First-principles data

At the r2SCAN meta-GGA level, the (111) surface of Ni3CdN [Pm-3m] (ending in half a plane of N over Ni3Cd) shows a directionally averaged tensile surface stress of 2.0 N/m. At the r2SCAN on a learned potential's paths level, B migration by the vacancy mechanism in YB4 [P4/mbm] (path: the easiest that leads in all three directions) shows an energy barrier for 3D migration of 1.69 eV. According to r2SCAN meta-GGA, a disordered solid solution of ZrIr0.25Pd0.75Ge [No. 62] has a ΔE_mix of 9.4 meV atom⁻¹, an Ω (regular solution model) of 0.151 eV per shared site, a ρ of 9.48 g/cm3 and a unit-cell volume increase over the Vegard value of -0.1 %. At the r2SCAN meta-GGA level, a disordered solid solution of Al2.5Rh1.5C3 [No. 166] (remark: The cell didn't keep the structure that is given, since its atoms moved up to 0.9 Å from their sites, so its values are those of a distorted form; Its Rh was calculated without spin, though such an ion may have a moment. In our three tests the state with spin was the lower, so these values may be a wrong state's) shows a mean bond length dav(Al–C) of 2.04 Å and a mean bond length dav(Rh–C) of 2.15 Å. At the r2SCAN meta-GGA level, the (100) surface of GaSi23 [Pm-3n] (ending in 6 Si (out of GaSi6) over 2 Si) shows a work function φ of 4.80 eV. According to r2SCAN+rVV10 with HSE06 band edges, Bi-site Sn in alpha-magnesium bismuthide (in the growth limit that most favours this defect) (remark: further charges may be stable) has a defect formation energy at mid-gap of 0.39 eV. According to r2SCAN+rVV10, the (110) surface of PaCl5 [C2/c] (ending in Cl over Cl and Cl, from the bulk band edges) has an ionization potential of 8.31 eV. At the r2SCAN+rVV10 level, a random alloy of Mo0.641Sn0.359S2 [R3m] shows a formation enthalpy of -0.55 eV per atom. According to r2SCAN meta-GGA, the (001) facet of TaNi3Pt4 intermetallic [No. 139] (top layer Ni, then Ni) has a work function φ of 4.53 eV. According to r2SCAN with HSE06 band edges, As-site Ge in strontium copper arsenide SrCuAs [No. 194] (in the growth limit that most favours this defect) (remark: further charges may be stable) has a defect formation energy at mid-gap of -0.08 eV. At the r2SCAN meta-GGA level, the (10-2) facet of sodium gallium sulfide Na3GaS3 [No. 14] (top layer Na, then Na) shows a calculated energy gap at the surface of 3.50 eV. At the r2SCAN meta-GGA level, the (110) facet of spinel MnSc2S4 (top layer half a layer of S, then half a layer of Sc, half a layer of S and MnScS2, from the bulk band edges) shows an ionization potential of 6.15 eV. According to RPA+ on r2SCAN's orbitals, Ni_{i} diffusion in diamond-cubic carbon (neutral) has a migration energy barrier for 3D percolation of 0.45 eV. According to r2SCAN with HSE06 band edges, C-site Si in rhombohedral boron carbide (Wyckoff position 3a (0, 0, 0)) (remark: further charges may be stable) has a number of unpaired electrons per defect of charge +1 of 1 and a number of unpaired electrons per defect of charge 0 of 0.00. According to r2SCAN meta-GGA, the (110) facet of AgCu2PS4 [No. 31] (top layer AgS, then CuS, from the bulk band edges) has an ionization potential of 5.05 eV. At the r2SCAN meta-GGA level, the (101) facet of TiGeSb [No. 129] (top layer Sb, then Ge) shows a directionally averaged tensile surface stress of 1.6 N/m.